r2SCAN+rVV10 run on orthorhombic PbGeS₂ (space group Pmn2₁) finished: calculated band gap = 1.0 eV
r2SCAN run on triclinic calcium pyrovanadate (Ca₂V₂O₇) (space group P1̄), (001) facet (remark: with the H2O split) finished: adsorption energy of H2O = -0.86 eV